Computed values

Calculations on Ti on the Mg site complexed with an O vacancy in rock-salt MgO (charge: -1 e, electron spin: 3/2, point group: ~C4v) with PBEsol on HSE06 geometries (remark: not a gapped ground state in this method) yield a net spin magnetization summed over all Mg sites of 0.54 electrons, a net spin magnetization summed over all O sites of 0.43 electrons and a net spin magnetization summed over all Ti sites of 2.03 electrons.